Calculated properties

Bi2O2Se (space group I4/mmm, tetragonal), [001] axis strained uniaxially by -3% / PBEsol / lowest zone-center optical phonon frequency (negative if imaginary): 58.04 1/cm
WSeTe, nanosheet, in-plane strain: +1.6%, biaxial / Stillinger-Weber (force field) / lowest zone-center optical phonon frequency (negative if imaginary): 130.3 1/cm
ZrW2TiSi4 (space group Pmm2, orthorhombic) / SevenNet-l3i5 (machine-learned potential) / lowest zone-center optical phonon frequency (negative if imaginary): 56.54 1/cm
zinc blende HfC, [111] axis strained uniaxially by +2.4% / PBEsol / lowest zone-center optical phonon frequency (negative if imaginary): 552.5 1/cm
WC-type NbN, under biaxial strain of -2.4% in the (0001) plane, other dimensions fixed / PBE / lowest zone-center optical phonon frequency (negative if imaginary): 542.9 1/cm
trigonal Te, (10-10) in-plane biaxial strain of -0.75% / PBEsol / lowest zone-center optical phonon frequency (negative if imaginary): 78.56 1/cm
Sn2GeSi (space group P3m1, trigonal), (0001) in-plane biaxial strain of +0.75% / GFN1-xTB (tight binding) / lowest zone-center optical phonon frequency (negative if imaginary): 26.27 1/cm
TiSiO4 (space group F-43m, cubic), P = 5 GPa / r2SCAN / lowest zone-center optical phonon frequency (negative if imaginary): -124.6 1/cm
BiAgCs2Cl6 (space group Fm-3m, cubic), lattice parameters set to Cs2AgInCl6 values / MACE-MPA-0 (machine-learned potential) / lowest zone-center optical phonon frequency (negative if imaginary): -36.28 1/cm
AlGa2PAs2 (space group Imm2) / PBEsol / lowest zone-center optical phonon frequency (negative if imaginary): 79.07 1/cm
2H-NbS2 (space group P63/mmc, hexagonal), P = 8 GPa / GFN1-xTB (tight binding) / lowest zone-center optical phonon frequency (negative if imaginary): -35.60 1/cm
MgZnO2 (space group R-3m), +1.5% biaxial strain in the (0001) plane / PBE / lowest zone-center optical phonon frequency (negative if imaginary): 143.0 1/cm
CdK4P2 (space group R-3m, rhombohedral), lattice parameters set to K4ZnP2 values / PBE / lowest zone-center optical phonon frequency (negative if imaginary): 44.74 1/cm
Ag4AsI (space group I4/mmm, tetragonal) / LDA / lowest zone-center optical phonon frequency (negative if imaginary): -45.90 1/cm
Ti2LaKO6 (space group P4/mmm, tetragonal) / PBEsol+U / lowest zone-center optical phonon frequency (negative if imaginary): 81.61 1/cm
La3Se4Br (space group C2/m) / SevenNet-l3i5 (machine-learned potential) / lowest zone-center optical phonon frequency (negative if imaginary): 19.09 1/cm
V2SiC (space group P4/mmm, tetragonal) / PBE / lowest zone-center optical phonon frequency (negative if imaginary): -110.4 1/cm
SnSi3 (space group R3m, rhombohedral) / PET-OMat-S (machine-learned potential) / lowest zone-center optical phonon frequency (negative if imaginary): 74.77 1/cm
Cd2GeSiO6 (space group R3, rhombohedral), [0001] axis strained uniaxially by +1.6% / PBEsol / lowest zone-center optical phonon frequency (negative if imaginary): 108.0 1/cm / one-third of the trace of the high-frequency dielectric tensor: 4.493 / directionally averaged long-wavelength refractive index: 2.120 / optical birefringence (extraordinary minus ordinary): 0.080
Ni3TeO6 (space group R3, rhombohedral) / SevenNet-0 (machine-learned potential) (remark: not the ground state) / lowest zone-center optical phonon frequency (negative if imaginary): 143.8 1/cm
ZnCuTe2 (space group Pmc21, orthorhombic) / SevenNet-l3i5 (machine-learned potential) / lowest zone-center optical phonon frequency (negative if imaginary): 21.44 1/cm
ZnHgTe2 (space group R3m, rhombohedral), under biaxial strain of +3% in the (0001) plane, other dimensions fixed / PET-OMAD-S (machine-learned potential) / lowest zone-center optical phonon frequency (negative if imaginary): 29.26 1/cm
Ni6VHf (space group P-6m2, hexagonal) / MACE-MPA-0 (machine-learned potential) / lowest zone-center optical phonon frequency (negative if imaginary): 106.5 1/cm
NbMnO4 (space group Cmmm, orthorhombic) / PET-OMat-S (machine-learned potential) (remark: not the ground state) / lowest zone-center optical phonon frequency (negative if imaginary): -48.58 1/cm
Ga-I, P = 4 GPa / PET-OMat-S (machine-learned potential) / lowest zone-center optical phonon frequency (negative if imaginary): 73.32 1/cm
ZnMg2O3 (space group P-3m1, trigonal) / r2SCAN / lowest zone-center optical phonon frequency (negative if imaginary): 115.9 1/cm / one-third of the trace of the high-frequency dielectric tensor: 3.250 / directionally averaged long-wavelength refractive index: 1.803 / optical birefringence (extraordinary minus ordinary): 0.003
MoWTe4, nanosheet / SevenNet-l3i5 (machine-learned potential) / lowest zone-center optical phonon frequency (negative if imaginary): 53.43 1/cm
BaPI (space group Cc, monoclinic) / PBEsol / lowest zone-center optical phonon frequency (negative if imaginary): 36.97 1/cm
Hg2SrPAs (space group P4mm, tetragonal) / PET-OMAD-S (machine-learned potential) / lowest zone-center optical phonon frequency (negative if imaginary): 15.75 1/cm
Co11Rh (space group Pmm2, orthorhombic) / MACE-MPA-0 (machine-learned potential) / lowest zone-center optical phonon frequency (negative if imaginary): 72.75 1/cm
Cd3PbS4 (space group R3m, rhombohedral) / SevenNet-0 (machine-learned potential) / lowest zone-center optical phonon frequency (negative if imaginary): 13.60 1/cm
anatase HfO2, (001) in-plane biaxial strain of -1% / PBE / lowest zone-center optical phonon frequency (negative if imaginary): 115.5 1/cm / one-third of the trace of the high-frequency dielectric tensor: 4.071 [lab value: unstrained HfO2 (phase not stated): electronic permittivity = 4 (refractive index squared)]